| Crystal | System | Functional | Bader charge on O in the ground state [e] | O Bader charge (core-hole state, incl. hole charge) [e] | Core-hole-induced increase in the adsorbate's Bader electron count (overestimates CT) |
|---|---|---|---|---|---|
| hydroxyl-terminated monoclinic HfO2 (-111) (terminal OH: 2.3 nm⁻², bridging OH: 2.3 nm⁻², H2O: 2.3 nm⁻²) | O atom (bonded to H and C, and to Hf of the surface) of intact adsorbed EtOH, adsorbate coverage of 0.76 per nm² | r2SCAN on r2SCAN+rVV10 geometries | -1.27 | -0.79 | 0.17 |